First-principles data

Task: estimate the HISS result for interstitial hydrogen in amorphous indium magnesium oxide (In:Mg = 5:1) (remark: a learned potential made the glass; not checked against measurements; some of its traps are shallow in r2SCAN, and may ionise in a larger cell).
Answer: standard deviation over sites of the energy as a hydroxyl beside two trapped electrons less that as a hydride (charge -1) 0.53 eV